Calculated properties

formula & space group & case & theory & result \\
\hline
niobium digermanide & I4/mmm & using the VGe2 cell parameters & DFT-HSE06 & density of electronic states g(E) within roughly 0.2 eV on either side of the Fermi level 0.220 states/eV per atom; average electron speed at the Fermi level 9.048 10⁵ m/s \\
C49 HfSi2 & Cmcm & - & DFT (LDA) & density of electronic states g(E) within roughly 0.2 eV on either side of the Fermi level 0.218 states/eV per atom \\
InGa2AlAs4 & Pmm2 & - & DFT-r2SCAN & computed min. direct gap 0.946 eV \\
Ta2Ru & Fmmm & - & r²SCAN+D3(BJ)+SOC & V/N 16.3 Å³/atom \\